First-principles data

Formula  Symmetry  Case  Method  Remark  Result
Cu3 Ga2 Zn1  P4/mmm  at the lattice parameters of Ir$_3$ZnGa$_2$  DFT-HSE06  -  calculated electronic band gap 0.0 eV
Al1 Ga4 P6 Sc1  P3m1  -  DFT-PBEsol  -  volume per atom 21 Å³ per atom
Lu2ZrRh  P4/mmm  -  DFT-r2SCAN  -  density of electronic states g(E) within roughly 0.2 eV on either side of the Fermi level 0.971 states/eV per atom; mean Fermi velocity ⟨v$_F$⟩ 2.990 10⁵ m/s
Al3InSe4  Pm-3m  +1.6% uniaxial strain along [110], other dimensions held  WC  -  density of electronic states g(E) within roughly 0.2 eV on either side of the Fermi level 0.502 states/eV per atom
MoSi2-type Au$_2$Al  -  +0.8% strain applied along the [110] axis  r²SCAN+D3(BJ)-ATM  -  volume per atom 16 Å³ per atom
ordered CaS$_{0.5}$Se$_{0.5}$  R-3m  ε$_{biax}$ = -1.5% in the (0001) plane  WC  -  volume per atom 23 Å³ per atom
Ba1 Ca4 Cd1  P4/mmm  ε$_{biax}$ = +3% in the (001) plane, all other strains zero  DFT-r2SCAN  without LO-TO splitting  highest phonon wavenumber at q = 0 (without LO–TO splitting) 164 cm⁻¹
BaLaZr2O5  P4/mmm  -  DFT-r2SCAN  -  calculated electronic band gap 0.0 eV
Ge2SnTeS3  Cm  -  DFT-r2SCAN  doubtful: it relaxed to a cell whose proportions differ from the given one's by over 8%  volume per atom 25 Å³ per atom
LaAuZn2  R3m  -  DFT-PBEsol  -  Debye temperature from elastic wave velocities 184.1 K
Ge1 La2 Ni3  P-6m2  ε$_{biax}$ = -1% in the (0001) plane  DFT-PBEsol  -  volume per atom 19 Å³ per atom
Au5In  P4/mmm  -  DFT-r2SCAN  -  enthalpy of formation -0.1 eV per atom
As4 Be1 Ge2 Hg1  I-42m  -  PET-MAD-S 1.6 (machine-learned potential)  -  volume per atom 22 Å³ per atom
RbBaSb  P63/mmc  -  PET-OMat-S (machine-learned potential)  -  enthalpy of formation -0.6 eV per atom
K1 Li1 O1  P4/nmm  -  DFT-PBEsol  -  single-crystal elastic constant C33 36.58 GPa; single-crystal elastic constant C44 27.41 GPa; isotropic Poisson ratio (VRH) 0.227; v$_L$ (polycrystal) 5.316 km/s; v$_t$ (polycrystal) 3.159 km/s; Debye temperature from elastic wave velocities 444.7 K
N2 V1 W1 Zr1  Cc  -  DFT (LDA)  doubtful: it includes the strain energy of another functional's geometry  enthalpy of formation -1.2 eV per atom